Calculations on Tl4BSe2SCl (Cm, no. 8) with at 0 K, r2SCAN yield a maximum clamped Pockels coefficient r^S of 13.04 pm/V, a clamped Pockels figure of merit n³r maximised over direction of 209.0 pm/V and a highest ratio of constant-strain n³r to relative permittivity along the field of 9.00 pm/V.